{"compound": "AlPdBaSi2", "space_group": "I4mm", "method": "LAK", "E_form [eV per atom]": -0.34}